{"compound": "4H-carborundum", "system": "V_C–S_C center", "method": "DFT (r2SCAN)", "remark": "S_C–v_C(+4) may not be converged", "transition level above valence band (+4/+3) [eV]": 0.07}
{"compound": "chalcopyrite CuAlSe2", "space_group": "I-42d", "system": "Cu on Al's site", "method": "DD-RSH-CAM", "transition level above valence band (-1/-2) [eV]": 2.04, "transition level below conduction band (-1/-2) [eV]": 1.00}
{"compound": "ordered MoSe1.5S0.5", "space_group": "P3m1, #156", "system": "S_Mo center, Wyck. 1a, frac. coords. 0 0 0", "method": "DD-RSH-CAM", "remark": "further charges may be stable", "transition level above valence band (0/-1) [eV]": 0.72, "transition level below conduction band (0/-1) [eV]": 0.51}
{"compound": "Rb3Tl2I5", "space_group": "C2/m, #12", "system": "Pb_Tl center", "method": "DD-RSH-CAM", "transition level above valence band (+1/0) [eV]": 3.52, "transition level below conduction band (+1/0) [eV]": 1.29, "transition level above valence band (0/-1) [eV]": 3.58, "transition level below conduction band (0/-1) [eV]": 1.23, "transition level above valence band (-1/-2) [eV]": 4.27, "transition level below conduction band (-1/-2) [eV]": 0.54}
{"compound": "Li2PdO2", "space_group": "Immm", "system": "interstitial Li", "method": "r2SCAN with HSE06 band edges", "remark": "further charges may be stable", "transition level above valence band (+1/0) [eV]": 2.16, "transition level below conduction band (+1/0) [eV]": 1.04}
{"compound": "Ba2InNbO6", "space_group": "Fm-3m", "system": "Nb vacancy", "method": "r2SCAN with HSE06 band edges", "remark": "further charges may be stable", "transition level above valence band (+3/+2) [eV]": 1.38, "transition level below conduction band (+3/+2) [eV]": 3.74, "transition level above valence band (+2/0) [eV]": 1.56, "transition level below conduction band (+2/0) [eV]": 3.56, "transition level above valence band (0/-1) [eV]": 1.74, "transition level below conduction band (0/-1) [eV]": 3.38}
{"compound": "ordered InAs0.875P0.125", "space_group": "F-43m, #216", "system": "Fe_In center, Wyckoff 16e, x = 0.62, y = 0.62, z = 0.62", "method": "hybrid DFT (HSE06)", "transition level above valence band (0/-1) [eV]": 0.30, "transition level below conduction band (0/-1) [eV]": 0.23}
{"compound": "Nd2Ti2O5S2", "space_group": "I4/mmm", "system": "Fe on Ti's site", "method": "r2SCAN with HSE06 band edges", "remark": "further charges may be stable; 4f levels left out", "transition level above valence band (-1/-2) [eV]": 1.50, "transition level below conduction band (-1/-2) [eV]": 0.52}
{"compound": "zinc-blende gallium monoarsenide", "space_group": "F-43m, #216", "system": "H_i center", "method": "hybrid DFT (HSE06)", "transition level above valence band (+1/-1) [eV]": 0.91, "transition level below conduction band (+1/-1) [eV]": 0.44}
{"compound": "BaAu2O4", "space_group": "I41/a, #88", "system": "Ba_i center", "method": "hybrid DFT (HSE06)", "remark": "further charges may be stable", "transition level above valence band (+2/0) [eV]": 1.48, "transition level below conduction band (+2/0) [eV]": 1.62}
{"compound": "2H-WS2", "space_group": "P63/mmc", "system": "O on S's site next to a vacancy of W", "method": "DFT (r2SCAN)", "transition level above valence band (0/-1) [eV]": 0.01, "transition level above valence band (-1/-2) [eV]": 0.59}
{"compound": "Ca3SbBO3", "space_group": "P63/mmc, #194", "system": "Te_Sb center", "method": "hybrid DFT (HSE06)", "transition level above valence band (+1/0) [eV]": 2.77, "transition level below conduction band (+1/0) [eV]": 0.12}
{"compound": "baddeleyite-type hafnium(IV) oxide", "system": "Cu_i–N_O center", "method": "DFT (r2SCAN)", "transition level above valence band (+4/+2) [eV]": 0.29, "transition level above valence band (+2/+1) [eV]": 1.20, "transition level above valence band (+1/0) [eV]": 1.51}
{"compound": "YSbSe3", "space_group": "P21/m, #11", "system": "H_i center", "method": "r2SCAN+rVV10 with HSE06 band edges", "transition level above valence band (+1/-1) [eV]": 0.71, "transition level below conduction band (+1/-1) [eV]": 0.63}
{"compound": "orthorhombic strontium tin oxide", "space_group": "Pnma, #62", "system": "F_O center, crystallographic site 4c, frac. coords. [0.49, 0.25, 0.57]", "method": "r2SCAN with HSE06 band edges", "remark": "further charges may be stable", "transition level above valence band (+1/0) [eV]": 3.51, "transition level below conduction band (+1/0) [eV]": 0.02}
{"compound": "CdSnF6", "space_group": "R-3", "system": "Cd on Sn's site", "method": "r2SCAN with HSE06 band edges", "remark": "further charges may be stable", "transition level above valence band (-1/-2) [eV]": 4.21, "transition level below conduction band (-1/-2) [eV]": 2.04}
{"compound": "P4ON6", "space_group": "Pnnm, #58", "system": "H_i center", "method": "r2SCAN with HSE06 band edges", "transition level above valence band (+1/-1) [eV]": 3.17, "transition level below conduction band (+1/-1) [eV]": 2.85}
{"compound": "2H-MoS2", "space_group": "P63/mmc", "system": "F on S's site next to a vacancy of S", "method": "DFT (r2SCAN)", "remark": "F_S–v_S(+1) has its parts in two layers", "transition level above valence band (+1/0) [eV]": 0.15}
{"compound": "ordered Cd0.125Zn0.875Se", "space_group": "F-43m, #216", "system": "Li_Zn center, site 4b, x/a = 0.5, y/b = 0.5, z/c = 0.5", "method": "r2SCAN with HSE06 band edges", "transition level above valence band (0/-1) [eV]": 0.12, "transition level below conduction band (0/-1) [eV]": 2.09}
{"compound": "hexagonal gallium mononitride", "system": "Mg_Ga–Ca_Ga center", "method": "hybrid DFT (HSE06)", "transition level above valence band (0/-1) [eV]": 0.38, "transition level below conduction band (0/-1) [eV]": 2.81, "transition level above valence band (-1/-2) [eV]": 1.28, "transition level below conduction band (-1/-2) [eV]": 1.92}
{"compound": "InSbS3", "space_group": "Pnma", "system": "Mg on In's site", "method": "hybrid DFT (HSE06)", "remark": "further charges may be stable", "transition level above valence band (+3/-1) [eV]": 0.67, "transition level below conduction band (+3/-1) [eV]": 1.48}
{"compound": "AgCuAl2Te4", "space_group": "I-42m", "system": "Si on Al's site", "method": "r2SCAN+rVV10 with HSE06 band edges", "transition level above valence band (+1/0) [eV]": 0.90, "transition level below conduction band (+1/0) [eV]": 0.59, "transition level above valence band (0/-1) [eV]": 1.15, "transition level below conduction band (0/-1) [eV]": 0.34}
{"compound": "SiSeS", "space_group": "C2/m, #12", "system": "Mn_Si center", "method": "r2SCAN+rVV10 with HSE06 band edges", "transition level above valence band (0/-1) [eV]": 1.44, "transition level below conduction band (0/-1) [eV]": 1.70, "transition level above valence band (-1/-2) [eV]": 2.62, "transition level below conduction band (-1/-2) [eV]": 0.52}
{"compound": "SrThBr6", "space_group": "Pmma, #51", "system": "Se_Br center, Wyckoff 4i, at 0.07 0 0.86 in direct coordinates", "method": "hybrid DFT (HSE06)", "transition level above valence band (+3/+1) [eV]": 0.06, "transition level below conduction band (+3/+1) [eV]": 3.75, "transition level above valence band (+1/0) [eV]": 1.41, "transition level below conduction band (+1/0) [eV]": 2.41, "transition level above valence band (0/-1) [eV]": 1.58, "transition level below conduction band (0/-1) [eV]": 2.23}
{"compound": "HfSnO4", "space_group": "Cmmm, #65", "system": "H_i center", "method": "r2SCAN with HSE06 band edges", "transition level above valence band (+1/0) [eV]": 4.10, "transition level below conduction band (+1/0) [eV]": 0.02}
{"compound": "Cd3BeTe4", "space_group": "I-42m", "system": "interstitial Te", "method": "hybrid DFT (HSE06)", "transition level above valence band (+1/0) [eV]": 0.31, "transition level below conduction band (+1/0) [eV]": 1.76}
{"compound": "Ba(NO3)Cl", "space_group": "Pnma", "system": "O vacancy, site 8d at 0.07 0.55 0.35", "method": "r2SCAN with HSE06 band edges", "remark": "further charges may be stable", "transition level above valence band (+2/+1) [eV]": 0.44, "transition level below conduction band (+2/+1) [eV]": 4.46, "transition level above valence band (+1/0) [eV]": 1.30, "transition level below conduction band (+1/0) [eV]": 3.59}
{"compound": "double perovskite Ba2MgWO6", "space_group": "Fm-3m", "system": "La on Ba's site", "method": "r2SCAN with HSE06 band edges", "remark": "further charges may be stable", "transition level above valence band (+1/0) [eV]": 3.62, "transition level below conduction band (+1/0) [eV]": 0.70}
{"compound": "LaHPo", "space_group": "P-6m2", "system": "Po vacancy", "method": "r2SCAN with HSE06 band edges", "remark": "further charges may be stable", "transition level above valence band (+2/+1) [eV]": 1.02, "transition level below conduction band (+2/+1) [eV]": 1.21, "transition level above valence band (+1/0) [eV]": 1.79, "transition level below conduction band (+1/0) [eV]": 0.44}
{"compound": "monoclinic ZrO2", "space_group": "P21/c", "system": "Cl on O's site next to Y on Zr's site", "method": "DFT (r2SCAN)", "remark": "the host may rearrange around Cl_O–Y_Zr(+2)", "transition level above valence band (+4/+2) [eV]": -0.34, "transition level above valence band (+2/0) [eV]": 0.00}
{"compound": "Rb2NaHoF6", "space_group": "I4/m, #87", "system": "Na_Rb center", "method": "hybrid DFT (HSE06)", "remark": "4f levels left out", "transition level above valence band (+1/0) [eV]": 0.72, "transition level below conduction band (+1/0) [eV]": 8.17, "transition level above valence band (0/-1) [eV]": 8.64, "transition level below conduction band (0/-1) [eV]": 0.25}
{"compound": "yavapaiite-type BaGe(PO4)2", "space_group": "C2/m, #12", "system": "H_i center", "method": "hybrid DFT (HSE06)", "transition level above valence band (+1/-1) [eV]": 4.66, "transition level below conduction band (+1/-1) [eV]": 1.88}